r²SCAN predicts that an O atom (neighbours Ga at 1.92 Å (which has 4 O), Zn at 1.97 Å (4 O), Zn at 2.04 Å (3 O), In at 2.17 Å (5 O); 3.02 Å from the defect) at an O vacancy with one H 2.6 Å away (charge 0; as H on metal; the missing O was bonded to 1 Ga and 3 Zn; the metals nearest to the vacant site are Ga at 2.0 Å, Zn at 2.3 Å, Zn at 2.6 Å, Zn at 2.8 Å and Zn at 3.3 Å) in low-density amorphous InGaZnO4 (5.53 g/cm³) (remark: a learned potential made the glass; the structure isn't a minimum in HSE06; it may ionize in a larger cell; this form is never the stable one in HSE06) has a Ns↑ − Ns↓ in the atom's PAW sphere of 0.010 electrons and a p contribution to the atom's net spin in its projector augmented-wave (PAW) sphere of 0.036 electrons. r²SCAN gives a Zn atom (neighbours O at 1.93, 1.95 and 1.99 Å; nearest metal Zn at 2.89 Å; 1.74 Å from the defect) at an O vacancy with one H 3.2 Å away (charge 0; as H on metal; the missing O was bonded to 2 Ga and 1 Zn; the metals nearest to the vacant site are Ga at 1.6 Å, Zn at 1.7 Å, Zn at 2.6 Å, Ga at 3.1 Å and Ga at 3.2 Å) in amorphous Ga-Zn oxide (Ga:Zn = 1:1) (remark: a learned potential made the glass; this form is never the stable one in HSE06) a Ns↑ − Ns↓ in the atom's PAW sphere of 0.027 electrons, a p contribution to the atom's net spin in its projector augmented-wave (PAW) sphere of 0.041 electrons and a d spin density integrated over the atom's PAW sphere of 0.015 electrons.